First-principles data

Q: What does r²SCAN give for non-crystalline Si$_{0.23}$As$_{0.26}$Te$_{0.51}$ (remark: a learned potential made the glass)?
A: The static k value is 14.672.

Task: estimate the HSE result for interstitial Na in amorphous Nb2O5 (remark: this method failed its lab check; a learned potential made the glass; the carrier often lies away from the defect).
Answer: standard deviation of the (+1/0) charge transition level above the VBM across sites 0.09 eV